DFT results

SCAN predicts that Y₂Si₂O₇ [Fd3̄m] (+1% uniaxial strain along [110]) (remark: doubtful) has a hole mass (harmonic mean over directions) of 1.504 m_e.
r2SCAN+D3(BJ) gives AsSe [P2₁/c] (+2% uniaxial strain along [010], other dimensions held) a hole mass (harmonic mean over directions) of 0.848 m_e.
r2SCAN+D3(BJ) predicts that SrAt₂ [P3̄m1] has a hole mass (harmonic mean over directions) of 0.583 m_e, a shear modulus (Hill average) of 5.83 GPa, a Young's modulus (Hill average) of 14.92 GPa, an elastic constant C11 of 23.26 GPa and an elastic constant C12 of 6.77 GPa.
r2SCAN+SOC gives MgSc₂SnN₄ [Pmm2] a hole mass (harmonic mean over directions) of 0.352 m_e.